| Compound | System | Method | Remark | Result |
|---|---|---|---|---|
| thermal ALD of Ir on Ir(100) from Ir(MeCp)(chd), then NH3 | doses: 10 Pa for 2 s then 100 Pa for 10 s, with 5 s purges, chd: 1,3-cyclohexadiene | a mean-field microkinetic model on r²SCAN+rVV10//rev-vdW-DF2 (worse than guessing on published processes) | this model missed its lab check; depends on steps whose barriers are unknown; the precursor already loosens a ligand as it lands; the model has no sink for the precursor's carbon, so any that stays limits growth; no growth of Ir, with solid C favoured; that may be false, as this functional puts deposition too far uphill | net areal density of Ir atoms added per cycle at 100 °C 0.00 atoms/nm²; net areal density of Ir atoms added per cycle at 300 °C 0.014 atoms/nm² |
| IrSi deposition on the Si-terminated (011) face of IrSi (indexed with b < a < c) by thermal ALD with successive exposures to IrH(PF3)4 and SiH3Cl | doses: 10 Pa for 2 s then 100 Pa for 10 s, with 5 s purges | a mean-field microkinetic model on rev-vdW-DF2 (worse than guessing on published processes) | this model missed its lab check; growth from the precursor alone may be false; saturation is unsure, as dense layers rebuild the surface; no growth of IrSi, with solid SiP favoured; that may be false, as this functional puts deposition too far uphill | net areal density of Ir atoms added per cycle at 400 °C 0.00 atoms/nm²; net areal density of Si atoms added per cycle at 400 °C 0.0066 atoms/nm² |